Computed values

harmonic transition-state theory on r²SCAN+rVV10//rev-vdW-DF2 run on reaction C2* → 2 C* on Mo(110) precovered with 10.7 O per nm², 1.12 nm² surface supercell (remark: the same calculation in rev-vdW-DF2 missed its lab check on clean surfaces' barriers; the layer has a lower arrangement that the search missed; the layer rearranges into a higher form than its reference, and a lower one may exist) finished: log10 of the backward rate constant in s⁻¹ (300 °C, per site at unit coverages) = -8.2
harmonic transition-state theory on rev-vdW-DF2 run on the reaction Ru(Me-amd)(CO)* → Ru(Me-amd)* + CO* on Ru(10-11), Me-amd: N,N'-dimethylacetamidinate (remark: this method missed its lab check on barriers) finished: log10 of the backward rate constant in s⁻¹ (300 °C, per site at unit coverages) = 8.1